Computed values

gas–solid reaction 5 MoO2Cl2(g) + 11 Si2Cl6(g) + 10 H2(g) → Mo5Si3(s) + 19 SiCl4(g) + 10 H2O(g) by optB88-vdW//rev-vdW-DF2 (remark: this method missed its lab check, putting depositions too far uphill) -> reaction energy (electronic) -6.64 eV, reaction free energy ΔG(T = 200 °C, pi = 1 bar for each gas) -6.50 eV, reaction free energy ΔG(T = 300 °C, pi = 1 bar for each gas) -6.76 eV, reaction free energy ΔG(T = 400 °C, pi = 1 bar for each gas) -6.97 eV
the reaction Ti(N(CH3)2)4(g) + 2 SiH2Cl2(g) → TiSi2(s) + 2 HN(CH3)2(g) + 2 CH3NCH2(g) + 4 HCl(g) by rev-vdW-DF2 (remark: this method missed its lab check, putting depositions too far uphill) -> reaction energy (electronic) 5.29 eV, reaction free energy ΔG(T = 200 °C, pi = 1 bar for each gas) 1.86 eV, reaction free energy ΔG(T = 300 °C, pi = 1 bar for each gas) 1.20 eV, reaction free energy ΔG(T = 400 °C, pi = 1 bar for each gas) 0.53 eV
reaction Rh(EtCp)(chd)(g) + 13 HCOOH(g) → Rh(s) + 26 CO(g) + 43/2 H2(g), chd: 1,3-cyclohexadiene by r2SCAN+rVV10//rev-vdW-DF2 (remark: this method missed its lab check, putting depositions too far uphill) -> reaction energy (electronic) 35.14 eV, reaction free energy ΔG(T = 200 °C, pi = 1 bar for each gas) 7.26 eV, reaction free energy ΔG(T = 300 °C, pi = 1 bar for each gas) 2.62 eV, reaction free energy ΔG(T = 400 °C, pi = 1 bar for each gas) -2.06 eV
the reaction 3 HfN(s) + (CH3)3CNH2(g) → Hf3N4(s) + 5/4 C(s) + 11/4 CH4(g) by r2SCAN+rVV10//rev-vdW-DF2 (remark: not checked against measurements) -> reaction energy (electronic) -1.83 eV, reaction free energy ΔG(T = 200 °C, pi = 1 bar for each gas) -3.02 eV, reaction free energy ΔG(T = 300 °C, pi = 1 bar for each gas) -3.22 eV, reaction free energy ΔG(T = 400 °C, pi = 1 bar for each gas) -3.42 eV
W(C6H6)2(g) + 6 H2(g) → W(s) + 6 C2H4(g) by RPBE//rev-vdW-DF2 (remark: this method missed its lab check, putting depositions too far uphill) -> reaction energy (electronic) -2.32 eV, reaction free energy ΔG(T = 200 °C, pi = 1 bar for each gas) -2.01 eV, reaction free energy ΔG(T = 300 °C, pi = 1 bar for each gas) -2.12 eV, reaction free energy ΔG(T = 400 °C, pi = 1 bar for each gas) -2.20 eV
the reaction CoCp2(g) + CH3CH(CH3)OH(g) → Co(s) + 2 CpH(g) + CH3C(CH3)O(g) by r2SCAN+rVV10//rev-vdW-DF2 (remark: this method missed its lab check, putting depositions too far uphill) -> reaction energy (electronic) 0.58 eV, reaction free energy ΔG(T = 200 °C, pi = 1 bar for each gas) -0.34 eV, reaction free energy ΔG(T = 300 °C, pi = 1 bar for each gas) -0.52 eV, reaction free energy ΔG(T = 400 °C, pi = 1 bar for each gas) -0.68 eV
CoSi deposition via Co(CO)4(g) + 2 SiH3Cl(g) → CoSi(s) + SiCl2(g) + 4 CO(g) + 3 H2(g) by RPBE//rev-vdW-DF2 (remark: this method missed its lab check, putting depositions too far uphill) -> reaction energy (electronic) 2.37 eV, reaction free energy ΔG(T = 200 °C, pi = 1 bar for each gas) -0.90 eV, reaction free energy ΔG(T = 300 °C, pi = 1 bar for each gas) -1.51 eV, reaction free energy ΔG(T = 400 °C, pi = 1 bar for each gas) -2.12 eV
reaction Cu(hfac)(vtms)(g) + 1/2 H2(g) → Cu(s) + Hhfac(g) + vtms(g), Hhfac: hexafluoroacetylacetone (enol), hfac: hexafluoroacetylacetonate, vtms: vinyltrimethylsilane, SiC5H12 by rev-vdW-DF2 (remark: this method missed its lab check, putting depositions too far uphill) -> reaction energy (electronic) -0.03 eV, reaction free energy ΔG(T = 200 °C, pi = 1 bar for each gas) -0.55 eV, reaction free energy ΔG(T = 300 °C, pi = 1 bar for each gas) -0.66 eV, reaction free energy ΔG(T = 400 °C, pi = 1 bar for each gas) -0.77 eV
the reaction 1/2 [ScCl3]2(g) + 5/4 SiH3Cl(g) → ScSi(s) + 1/4 SiHCl3(g) + 7/2 HCl(g) by optB88-vdW//rev-vdW-DF2 (remark: this method missed its lab check, putting depositions too far uphill) -> reaction energy (electronic) 4.09 eV, reaction free energy ΔG(T = 200 °C, pi = 1 bar for each gas) 2.98 eV, reaction free energy ΔG(T = 300 °C, pi = 1 bar for each gas) 2.76 eV, reaction free energy ΔG(T = 400 °C, pi = 1 bar for each gas) 2.55 eV
the reaction Ti(CH3CH(CH3)O)4(g) + Al(C2H5)3(g) → TiAl(s) + 15/4 CH3CH(CH3)OH(g) + 1/4 CH3CHCH2(g) + 23/8 C2H4(g) + 1/4 CO(g) by RPBE//rev-vdW-DF2 (remark: this method missed its lab check, putting depositions too far uphill) -> reaction energy (electronic) 5.60 eV, reaction free energy ΔG(T = 200 °C, pi = 1 bar for each gas) 1.85 eV, reaction free energy ΔG(T = 300 °C, pi = 1 bar for each gas) 1.12 eV, reaction free energy ΔG(T = 400 °C, pi = 1 bar for each gas) 0.41 eV
the reaction Pt(MeCp)(CH3)3(g) + 41/2 O3(g) → Pt(s) + 9 CO2(g) + 11/2 H2(g) + 41/2 O2(g) + 5/2 H2O(g) by r2SCAN+rVV10//rev-vdW-DF2 (remark: this method missed its lab check, putting depositions too far uphill) -> reaction energy (electronic) -77.79 eV, reaction free energy ΔG(T = 200 °C, pi = 1 bar for each gas) -88.57 eV, reaction free energy ΔG(T = 300 °C, pi = 1 bar for each gas) -90.70 eV, reaction free energy ΔG(T = 400 °C, pi = 1 bar for each gas) -92.80 eV
the reaction Ru(C6H6)(chd)(g) + 12 NH3(g) → Ru(s) + 12 HCN(g) + 19 H2(g), chd: 1,3-cyclohexadiene by rev-vdW-DF2 (remark: this method missed its lab check, putting depositions too far uphill) -> reaction energy (electronic) 24.77 eV, reaction free energy ΔG(T = 200 °C, pi = 1 bar for each gas) 8.67 eV, reaction free energy ΔG(T = 300 °C, pi = 1 bar for each gas) 6.23 eV, reaction free energy ΔG(T = 400 °C, pi = 1 bar for each gas) 3.75 eV
reaction MoF5(g) + 17/12 Si3H8(g) → MoSi2(s) + 1/4 SiF4(g) + 2 SiF2(g) + 17/3 H2(g) by optB88-vdW//rev-vdW-DF2 (remark: this method missed its lab check, putting depositions too far uphill) -> reaction energy (electronic) -4.35 eV, reaction free energy ΔG(T = 200 °C, pi = 1 bar for each gas) -7.36 eV, reaction free energy ΔG(T = 300 °C, pi = 1 bar for each gas) -7.92 eV, reaction free energy ΔG(T = 400 °C, pi = 1 bar for each gas) -8.49 eV
the reaction Ti(C6H6)2(g) + SiH3N(CH3)2(g) → TiSi(s) + 2 C6H6(g) + CH3NCH2(g) + 2 H2(g) by r2SCAN+rVV10//rev-vdW-DF2 (remark: this method missed its lab check, putting depositions too far uphill) -> reaction energy (electronic) 0.03 eV, reaction free energy ΔG(T = 200 °C, pi = 1 bar for each gas) -1.96 eV, reaction free energy ΔG(T = 300 °C, pi = 1 bar for each gas) -2.33 eV, reaction free energy ΔG(T = 400 °C, pi = 1 bar for each gas) -2.70 eV
the reaction 6 AlH3(N(CH3)3)(g) + 1/3 Ru3(CO)12(g) → RuAl6(s) + 6 N(CH3)3(g) + 4 CO(g) + 9 H2(g) by optB88-vdW//rev-vdW-DF2 (remark: this method missed its lab check, putting depositions too far uphill) -> reaction energy (electronic) 2.19 eV, reaction free energy ΔG(T = 200 °C, pi = 1 bar for each gas) -6.00 eV, reaction free energy ΔG(T = 300 °C, pi = 1 bar for each gas) -7.58 eV, reaction free energy ΔG(T = 400 °C, pi = 1 bar for each gas) -9.16 eV
reaction Ir(hfac)(CO)2(g) + 1/4 B2H6(g) → Ir(s) + 1/2 BH2OC(CF3)(CHC(CF3)(O))(g) + 1/2 Hhfac(g) + 2 CO(g), Hhfac: hexafluoroacetylacetone (enol), hfac: hexafluoroacetylacetonate by RPBE//rev-vdW-DF2 (remark: this method missed its lab check, putting depositions too far uphill) -> reaction energy (electronic) 1.02 eV, reaction free energy ΔG(T = 200 °C, pi = 1 bar for each gas) -0.33 eV, reaction free energy ΔG(T = 300 °C, pi = 1 bar for each gas) -0.59 eV, reaction free energy ΔG(T = 400 °C, pi = 1 bar for each gas) -0.85 eV
the reaction Mo(PhEt)2(g) → Mo(s) + PhEt(g) + cyclo[C(CHCH2)CHCHCHCHCH](g) + H2(g), PhEt: ethylbenzene by RPBE//rev-vdW-DF2 (remark: this method missed its lab check, putting depositions too far uphill) -> reaction energy (electronic) -0.51 eV, reaction free energy ΔG(T = 200 °C, pi = 1 bar for each gas) -2.34 eV, reaction free energy ΔG(T = 300 °C, pi = 1 bar for each gas) -2.68 eV, reaction free energy ΔG(T = 400 °C, pi = 1 bar for each gas) -3.02 eV
overall reaction HfI4(g) + 4 SiH2Cl2(g) = HfSi2(s) + 2 SiI2(g) + 8 HCl(g) by r2SCAN+rVV10//rev-vdW-DF2 (remark: this method missed its lab check, putting depositions too far uphill) -> reaction energy (electronic) 10.20 eV, reaction free energy ΔG(T = 200 °C, pi = 1 bar for each gas) 6.89 eV, reaction free energy ΔG(T = 300 °C, pi = 1 bar for each gas) 6.25 eV, reaction free energy ΔG(T = 400 °C, pi = 1 bar for each gas) 5.60 eV
overall deposition reaction HfBr4(g) + 3/2 SiH3Cl(g) → HfSi(s) + 1/2 SiHCl3(g) + 4 HBr(g) by rev-vdW-DF2 (remark: this method missed its lab check, putting depositions too far uphill) -> reaction energy (electronic) 3.62 eV, reaction free energy ΔG(T = 200 °C, pi = 1 bar for each gas) 2.45 eV, reaction free energy ΔG(T = 300 °C, pi = 1 bar for each gas) 2.22 eV, reaction free energy ΔG(T = 400 °C, pi = 1 bar for each gas) 2.01 eV
reaction 2 Ni(iPr-dad)2(g) + 3 AlI3(g) → Ni2Al3(s) + 8 CH3CCH(g) + 8 HCN(g) + 15/2 H2(g) + 9 HI(g), iPr-dad: 1,4-diisopropyl-1,4-diazabutadiene by RPBE//rev-vdW-DF2 (remark: this method missed its lab check, putting depositions too far uphill) -> reaction energy (electronic) 31.40 eV, reaction free energy ΔG(T = 200 °C, pi = 1 bar for each gas) 6.96 eV, reaction free energy ΔG(T = 300 °C, pi = 1 bar for each gas) 2.74 eV, reaction free energy ΔG(T = 400 °C, pi = 1 bar for each gas) -1.50 eV
NiSi deposition via Ni(CO)4(g) + 2 SiH3Cl(g) → NiSi(s) + SiH2Cl2(g) + 4 CO(g) + 2 H2(g) by optB88-vdW//rev-vdW-DF2 (remark: this method missed its lab check, putting depositions too far uphill) -> reaction energy (electronic) 1.65 eV, reaction free energy ΔG(T = 200 °C, pi = 1 bar for each gas) -0.98 eV, reaction free energy ΔG(T = 300 °C, pi = 1 bar for each gas) -1.47 eV, reaction free energy ΔG(T = 400 °C, pi = 1 bar for each gas) -1.97 eV
reaction ZrCpCl3(g) + Si2H6(g) → ZrSi2(s) + CpH(g) + H2(g) + 3 HCl(g) by rev-vdW-DF2 (remark: this method missed its lab check, putting depositions too far uphill) -> reaction energy (electronic) 3.05 eV, reaction free energy ΔG(T = 200 °C, pi = 1 bar for each gas) 1.38 eV, reaction free energy ΔG(T = 300 °C, pi = 1 bar for each gas) 1.05 eV, reaction free energy ΔG(T = 400 °C, pi = 1 bar for each gas) 0.72 eV
overall reaction Ni(CH2CHCH2)2(g) + 3 Al(CH3)3(g) = NiAl(s) + 2 Al(CH2CHCH2)(CH3)2(g) + 5 CH3(g) by rev-vdW-DF2 (remark: this method missed its lab check, putting depositions too far uphill) -> reaction energy (electronic) 6.85 eV, reaction free energy ΔG(T = 200 °C, pi = 1 bar for each gas) 4.58 eV, reaction free energy ΔG(T = 300 °C, pi = 1 bar for each gas) 4.19 eV, reaction free energy ΔG(T = 400 °C, pi = 1 bar for each gas) 3.79 eV
reaction 21/2 ZrSi2(s) + ZrCp2Cl2(g) → 11 ZrSi(s) + 10 SiC(s) + 1/2 ZrCl4(g) + 5 H2(g) by rev-vdW-DF2 (remark: this method missed its lab check, putting depositions too far uphill) -> reaction energy (electronic) -4.36 eV, reaction free energy ΔG(T = 200 °C, pi = 1 bar for each gas) -7.23 eV, reaction free energy ΔG(T = 300 °C, pi = 1 bar for each gas) -7.60 eV, reaction free energy ΔG(T = 400 °C, pi = 1 bar for each gas) -7.96 eV
reaction 19 W(s) + W((CH3)3CN)2(N(CH3)2)2(g) → 4 W2N(s) + 12 WC(s) + 15 H2(g) by optB88-vdW//rev-vdW-DF2 (remark: this method missed its lab check, putting depositions too far uphill) -> reaction energy (electronic) -2.78 eV, reaction free energy ΔG(T = 200 °C, pi = 1 bar for each gas) -13.46 eV, reaction free energy ΔG(T = 300 °C, pi = 1 bar for each gas) -14.96 eV, reaction free energy ΔG(T = 400 °C, pi = 1 bar for each gas) -16.47 eV
the reaction Sc(Me-amd)Cp2(g) + 4 [Al(CH3)2Cl]2(g) → Al3Sc(s) + AlCp(g) + 4 Al(CH3)Cl2(g) + 19/2 C2H4(g) + 2 HCN(g) + 5 H2(g), Me-amd: N,N'-dimethylacetamidinate by rev-vdW-DF2 (remark: this method missed its lab check, putting depositions too far uphill) -> reaction energy (electronic) 19.00 eV, reaction free energy ΔG(T = 200 °C, pi = 1 bar for each gas) 6.74 eV, reaction free energy ΔG(T = 300 °C, pi = 1 bar for each gas) 4.50 eV, reaction free energy ΔG(T = 400 °C, pi = 1 bar for each gas) 2.30 eV
reaction Ru(C6H6)(chd)(g) + AlH3(N(CH3)3)(g) → RuAl(s) + C6H6(g) + 3/4 N(CH3)3(g) + 13/4 C2H4(g) + 1/4 HCN(g), chd: 1,3-cyclohexadiene by r2SCAN+rVV10//rev-vdW-DF2 (remark: this method missed its lab check, putting depositions too far uphill) -> reaction energy (electronic) -0.86 eV, reaction free energy ΔG(T = 200 °C, pi = 1 bar for each gas) -3.40 eV, reaction free energy ΔG(T = 300 °C, pi = 1 bar for each gas) -3.92 eV, reaction free energy ΔG(T = 400 °C, pi = 1 bar for each gas) -4.44 eV